Calculated properties

Sr2BiI, (11-20) thin film, thickness ≈ 10 Å, indices referred to the ordered cell, Sb substituted for the outermost Bi
functional: r2SCAN
electron affinity (EA): 2.4 eV

NbO2I, nanosheet
functional: MGGAC
electron affinity (EA): 4.8 eV

(100)-oriented ordered Mg0.4Hg0.2Zn0.4Te surface (Imm2), slab thickness = 4.4 Å
functional: HSE06
electron affinity (EA): 3.0 eV

Ba2HgAsSb (P21/m), (100) surface, 15.3 Å film
functional: HSE06
electron affinity (EA): 2.4 eV